In1 Pt2 Sb1 Ti2 [I-42d, #122] by LDA -> formation energy per atom -0.7 eV/atom
N4 Ti4 Zr1 [I4/m, #87], -4.5% biaxial strain parallel to (001), zero out-of-plane strain by r²SCAN+SOC -> DOS near EF (about ±0.2 eV) 0.468 states/eV per atom
ordered HgS0.75Se0.25 [I4/mmm, #139] by r²SCAN -> volume 22 Å3/atom
ReAlGe [P4/nmm] by HSE06 -> calculated direct band gap 1.476 eV
As5 Ca4 Sn3 [Cm, #8] by r²SCAN -> DOS near EF (about ±0.4 eV) 0.341 states/eV per atom, Γ-point frequency of the computational cell's topmost phonon branch 240.6 1/cm, ΔH_mix relative to CaSn2 (Cmcm) and CaAs2 (Cmcm) 14.98 meV atom⁻¹
B2 P1 Sb1 [R3m, #160], +4.5% isotropic strain within the (0001) plane by HSEsol -> calculated direct band gap 1.471 eV
Sc3AlO [Pm-3m] by HSE06 -> DOS near EF (about ±0.2 eV) 0.546 states/eV per atom
Br6 Ni1 Pd1 [R-3, #148] by HSE06 (remark: not the ground state) -> calculated VBM–CBM gap 1.0 eV
Cd2 Mg1 Se3 [Cmc2_1, #36], +2% biaxial strain parallel to (001), zero out-of-plane strain by PET-OMAD-S (machine-learned potential) -> energy relative to the unstrained structure 7.200 meV atom⁻¹, mean biaxial stress (tension positive) 2.028 GPa
Bi2 S5 Sr2 [C2/m, #12] by PBEsol -> εs 39
Co2Si (dicobalt silicide) [P-62m, #189] by r²SCAN -> DOS near EF (about ±0.2 eV) 0.224 states/eV per atom, spin polarisation near the Fermi level -0.32 %, highest spin moment of any atom 1.405 μB
Ca1 In1 Mg1 [P4/nmm, #129], at 2 gigapascals by HSE06 -> softest optical mode frequency at q = 0 (negative if unstable) 76.13 1/cm
C4 Mo1 Nb2 W1 [P3m1, #156] by PET-OMat-S (machine-learned potential) -> bulk modulus B0 311 GPa
ordered BiTe0.5S0.5 [R3m, #160] by OFR2 -> volume 28 Å3/atom
Al2 Bi2 Ga3 Sb3 [C2, #5] by r²SCAN -> average bond length from Sb to its 4 closest atoms 2.670 Å, average bond length from Bi to its 4 closest atoms 2.741 Å
Hg6 S1 Se5 [C2, #5] by MACE-MPA-0+D3(BJ) (machine-learned potential) -> formation energy per atom -0.2 eV/atom